Computed values

Na2Ta4O11 (R-3c) was studied in r2SCAN with HSE06 band edges, where its p-type pinning energy E_pin(p) − E_VBM equals 1.71 eV and its depth of the n-type pinning level below E_C equals 0.43 eV. CdZnTe2 (Cm) was studied in r2SCAN+rVV10, where its first-neighbor distance r(Zn–Te) equals 2.63 angstrom and its first-neighbor distance r(Cd–Te) equals 2.80 angstrom.